Formula  Space group  Case  Functional  Work function φ [eV]  experiment
Ni2Si  Pnma  (010) surface, 3.7 Å film  DFT-PBE  4.88  Ni2Si (Pnma): work function = 4.9 eV